According to r2SCAN, Ca3Al2Ge3O12 (I41/acd) has a net magnetic moment μ of 0.00 Bohr magnetons per atom. At the Boltzmann transport at a constant relaxation time (r2SCAN's bands fitted to HSE06's, with spin-orbit coupling) level, ScWB4 (Pbam) (temperature: 600, bands: hse06) shows a Seebeck coefficient S at 600 K and zero doping of 6 uV/K. According to r2SCAN, GaGeSiP (R3m) has a shear modulus G of 60 GPa and an E of 146 GPa. At the r2SCAN level, Sc3MgZr4Tc16 (P3m1) (spin-orbit: if heavy) shows an electron-phonon-coupling-weighted log-average phonon energy of 14.8 meV, a defect-free London length λ_L calculated with r2SCAN, including the spin-orbit correction if any of 93 nm, a r2SCAN superconducting coherence length in the clean limit, including any spin-orbit correction of 7 nm, a r2SCAN Fermi-surface spread of the superconducting gap Δ_k, including any spin-orbit correction of 24 % and a λ⟨ω²⟩ (r2SCAN, with any SOC correction) of 438 meV². At the perturbation theory (r2SCAN) level, Hg2AsP3 (P21) (temperature: 600, bands: hse06, carriers: holes, doping: 19) shows a high-frequency dielectric constant used as input to AMSET of 12.3. According to derived from HSE06 and from r2SCAN's bands fitted to HSE06's (with spin-orbit coupling), K3Sb7O9S3 (P63) has a computed band gap with SOC of 2.49 eV. Experiment gives K3Sb7O9S3 (P63) an optical gap of 2.29 eV (cetineite, single crystal, 298 K, optical absorption threshold). According to r2SCAN, Ca2HBr2F (P-4m2) has an enthalpy of formation of -2.42 eV/atom. According to Meep, on r2SCAN, TaWN (P4/nmm) has an image contrast of the mask's dense lines of 95.3 % and a mask-induced best-focus difference between two pitches of 5.5 nm. According to r2SCAN with independent particles and r2SCANh's gap, at long wavelengths, In2Al3As5 (Imm2) (gap: own, wavelength: 1550, thickness: 500) has a n(0) (IPA) of 2.97 and a zero-frequency birefringence at the independent-particle level of 0.021. At the phonons at Γ and the response to a field (r2SCAN+rVV10) level, BaSrMgP2 (Cmc21) shows a DC dielectric constant specified in the AMSET settings of 14.7 and a ħω_po of 34 meV. At the r2SCAN level, ScAl3N4 (P3m1) shows a shear modulus G of 114 GPa and an E of 287 GPa. According to HSE06, Si3PON5 (Pc) has a computed direct band gap of 6.08 eV. At the r2SCAN+rVV10 level, Sr4PdH3O3 (I4mm) shows a shear modulus G of 42 GPa and an E of 107 GPa. At the r2SCAN+rVV10 with the gap of HSE06, with independent particles level, Mg3Te2Se (Imm2) shows a thin-film extinction coefficient (k) at λ = 193 nm of 1.88 and an optical constant n of the film at a wavelength of 193 nm of 2.12. At the r2SCAN level, Li4Al2Ti5Nb4O25 (P1) shows a bulk modulus B_0 of 164 GPa. At the r2SCAN's bands fitted to HSE06's (with spin-orbit coupling) level, LiMoO2 (F-43m) shows a HSE06 band gap of the underlying bands, including spin–orbit coupling of 2.76 eV. At the r2SCAN+rVV10 level, K3C4S (P3m1) shows a shear modulus G of 26 GPa and an E of 64 GPa. According to PBEsol, Al2B2O (R-3m) has an enthalpy of formation of -0.90 eV/atom. According to r2SCAN, Re3OsO (P-3m1) has an enthalpy of formation of -0.53 eV/atom. According to HSE06, TlAlF6 (Fm-3m) has a computed band gap of 5.34 eV. At the r2SCAN+rVV10 level, Rb4Hf2(O2)F10 (Immm) shows a mass per unit volume of 4.49 g cm⁻³, a signed distance to the hull of all other phases (positive above) of 106 meV atom⁻¹ and an E_coh of 5.09 eV/atom. According to r2SCAN, Sr3SnS4 (I-43m) has a bulk modulus B_0 of 45 GPa. At the r2SCAN level, cubic scandium dodecaboride shows a shear modulus G of 203 GPa and an E of 467 GPa. According to Meep, on r2SCAN, RuGaAl (P4/mmm) has a wire-grid polarizer extinction ratio at 365 nm of 49.2 dB and a wire-grid polarizer transmittance at 365 nm of 60 %.